First-principles data

[ωB97X-D3(BJ)] gas-phase ligand exchange between Ru(CH₃)Cl₃ and Al(CH₃)₃ to form Ru(CH₃)₂Cl₂ and Al(CH₃)₂Cl: bond distance d(Al–C) (reactant 2, reacting bond) = 1.96 Å, Mayer bond order of the reacting Al-C bond in the second reactant = 1.05, q(Al) (Hirshfeld, second reactant) = 0.59 e
[ωB97X-D3(BJ)] Al(CH₃)₂(OH) + H₂O → Al(CH₃)(OH)₂ + CH₄ TS (protolysis, gas phase), along the singlet reaction coordinate: distance between the Al and C atoms of the bond being broken = 2.12 Å, Al–C Mayer BO (bond being broken) = 0.67, distance between the H and O atoms of the bond being broken = 1.19 Å, H–O Mayer BO (bond being broken) = 0.49, Al···O separation in the nascent bond = 1.88 Å, Mayer bond index for the forming Al-O bond = 0.67
[ωB97X-D3(BJ)] Al(CH₃)₂Cl + PH₃ → Al(CH₃)(PH₂)Cl + CH₄ TS (protolysis, gas phase), along the singlet reaction coordinate: distance between the Al and C atoms of the bond being broken = 2.08 Å, Al–C Mayer BO (bond being broken) = 0.70, distance between the H and P atoms of the bond being broken = 1.78 Å, H–P Mayer BO (bond being broken) = 0.44, Al···P separation in the nascent bond = 2.47 Å, Mayer bond index for the forming Al-P bond = 0.58
[ωB97X-D3(BJ)] intermediate of the gas-phase ligand exchange MgCp2 + Al(CH3)3 → Mg(CH3)Cp + Al(CH3)2Cp, on the singlet surface, new bonds made with the old ones still present: Al-C bond distance (bond that forms during the reaction) = 2.13 Å, Al–C Mayer BO (bond made in the reaction) = 0.86
[ωB97X-D3(BJ)] product complex for the gas-phase ligand-exchange reaction BH(CH₃)₂ + AlH₃ → BH₂CH₃ + AlH₂(CH₃), spin-zero state: Al-C bond distance (bond that forms during the reaction) = 1.94 Å, Al–C Mayer BO (bond made in the reaction) = 1.12
[ωB97X-D3(BJ)] reactant complex of the gas-phase ligand exchange Co(EtCp)2 + AlH3 → CoH(EtCp) + AlH2(EtCp), 2S+1 = 2: Al-C bond distance (bond that forms during the reaction) = 2.79 Å, Al–C Mayer BO (bond made in the reaction) = 0.21
[ωB97X-D3(BJ)] transition state of the gas-phase ligand exchange SiH(CH3)2(N(CH3)2) + AlH3 → SiH2(CH3)(N(CH3)2) + AlH2(CH3), along the singlet reaction coordinate: Al···C separation in the nascent bond = 2.06 Å, Mayer bond index for the forming Al-C bond = 0.67
[ωB97X-D3(BJ)] the reactant complex of the gas-phase protolysis Al(CH3)2F + HF → Al(CH3)F2 + CH4, singlet: interatomic distance R(Al-C) for the bond cleaved during the reaction = 1.94 Å, MBO(Al–C) for the bond broken during the reaction = 1.08, interatomic distance R(H-F) for the bond cleaved during the reaction = 0.96 Å, MBO(H–F) for the bond broken during the reaction = 0.83, Al-F bond distance (bond that forms during the reaction) = 2.10 Å, Al–F Mayer BO (bond made in the reaction) = 0.33
[ωB97X-D3(BJ)] Al(CH₃)(OH)Cl···H₂O precursor complex on the gas-phase protolysis pathway to Al(OH)₂Cl + CH₄, spin-zero state: interatomic distance R(Al-C) for the bond cleaved during the reaction = 1.94 Å, MBO(Al–C) for the bond broken during the reaction = 1.09, interatomic distance R(H-O) for the bond cleaved during the reaction = 0.97 Å, MBO(H–O) for the bond broken during the reaction = 0.93, Al-O bond distance (bond that forms during the reaction) = 1.98 Å, Al–O Mayer BO (bond made in the reaction) = 0.52
[ωB97X-D3(BJ)] TS for the gas-phase reaction of Al(CH₃)₃ with HOSiH₂OSiH₂OH to give Al(OSiH₂OSiH₂OH)(CH₃)₂ and CH₄, singlet path; path: direct proton transfer from the second OH; second reactant: a molecular model of a pair of neighbouring silanols; surface modeled: silica: distance between the Al and C atoms of the bond being broken = 1.97 Å, Al–C Mayer BO (bond being broken) = 1.04, H-O distance (shorter breaking bond) = 0.96 Å, H-O Mayer bond order (shorter breaking bond) = 0.90, H-O distance (longer breaking bond) = 1.15 Å, H-O Mayer bond order (longer breaking bond) = 0.47